the reaction CHCHCCH* + O* → CHCHCC* + OH* on Ru(10-15); r²SCAN+rVV10//rev-vdW-DF2 (remark: the same calculation in rev-vdW-DF2 missed its lab check); activation energy relative to the separately adsorbed reactants: 1.46 eV